DFT-PBEsol gives Sb-site P (next to 1 Al and 3 Ga) in GaAl2Sb3 [P3m1] (1 out of 12) an energy of substitution of -0.2 eV.
DFT (LDA) predicts that Si-site Ga in low cristobalite (silica) (1 out of 8) (remark: doubtful: it includes the strain energy of another functional's geometry) has an energy of substitution of 6.0 eV.
DFT-PBE predicts that Zn substituting for In in Sc3InN4 [Pmmm] (1 in 4) has an energy of substitution of 0.8 eV.
DFT (LDA) predicts that In-site Ge (site 2 of 2) in InGa2N3 [P3m1] (1 out of 6) (remark: doubtful: it includes the strain energy of another functional's geometry) has an energy of substitution of -0.4 eV.